Simulation summary

LuGaO3(11-20) (P6_3cm) by HSE06, as a correction to r²SCAN+rVV10 => ionisation energy calculated with HSE06 7.20 eV, HSE06 electron affinity of the most stable surface 2.54 eV
ordered CdTe0.75Se0.25(010) (Pmm2) by HSE06, as a correction to r²SCAN+rVV10 => ionisation energy calculated with HSE06 5.76 eV, depth of the HSE06 conduction band minimum below the vacuum level 4.37 eV
Ca2NiTeO6(011) (P2_1/c) by HSE06, as a correction to r²SCAN+U+rVV10 (remark: about 1.0 eV more on a face of like energy) => ionisation energy calculated with HSE06 6.07 eV, HSE06 electron affinity of the most stable surface 1.83 eV
NaSi2N3(110) (Cmc2_1) by HSE06, as a correction to r²SCAN+rVV10 => ionisation energy calculated with HSE06 5.09 eV, HSE06 electron affinity of the most stable surface -0.72 eV
gallium arsenide(110), atoms: as cut, against: water by HSE06, as a correction to r²SCAN+rVV10 => ionisation energy calculated with HSE06 5.09 eV, depth of the HSE06 conduction band minimum below the vacuum level 3.64 eV; vs experimental value: ionisation energy 5.47 eV (single crystal, (110) face, cleaved surface, photoelectric yield spectra), electron affinity 4.07 eV (single crystal, (110) face, photoelectric threshold minus gap)
cassiterite (tin dioxide), (110) surface plane by HSE06, as a correction to r²SCAN+rVV10 => ionisation energy calculated with HSE06 9.21 eV, HSE06 electron affinity of the most stable surface 6.31 eV; vs experimental value: SnO2 (P42/mnm): ionisation energy 7.9 eV, electron affinity 4.8 eV
CdAl4As4S(11-20) (R3m) by HSE06, as a correction to r²SCAN+rVV10 => ionisation energy calculated with HSE06 5.77 eV, depth of the HSE06 conduction band minimum below the vacuum level 3.53 eV
Ag2HgSnTe3S(11-1) (Cm) by HSE06, as a correction to r²SCAN+rVV10 (remark: a learned potential puts a cut that couldn't be used 0.05 J/m² lower) => ionisation energy calculated with HSE06 5.37 eV, HSE06 electron affinity of the most stable surface 4.77 eV
CeNi(BO3)2(10-14) (R-3), against: water by HSE06, as a correction to r²SCAN+U => ionisation energy calculated with HSE06 7.44 eV, depth of the HSE06 conduction band minimum below the vacuum level 4.48 eV
cadmium pyrophosphate(001) (P-1) by HSE06, as a correction to r²SCAN+rVV10 => ionisation energy calculated with HSE06 8.84 eV, depth of the HSE06 conduction band minimum below the vacuum level 4.02 eV
InAlO3(10-10) (P6_3/mmc) by HSE06, as a correction to r²SCAN+rVV10 => ionisation energy calculated with HSE06 6.95 eV, depth of the HSE06 conduction band minimum below the vacuum level 2.84 eV
zinc polonide(110) (F-43m) by HSE06, as a correction to r²SCAN+rVV10 => ionisation energy calculated with HSE06 5.06 eV, HSE06 electron affinity of the most stable surface 4.53 eV